Ti3N2Se [P63/mmc]
functional: r²SCAN
volume: 11.8 Å³ per atom

rhombohedral Rh₃Ir₅Sb₈Se₆S₂ [R3], gap: HSE06
functional: r2SCAN with the gap of HSE06, with independent particles
thickness for an optical density of 3 at 193 nm: 45 nm
film's refractive index n at 193 nm: 1.65
film's extinction coefficient k at 193 nm: 2.39